Computed values

Nb3WS3Se4Te (space group Cm) by LDA => ΔHf -0.90 eV/atom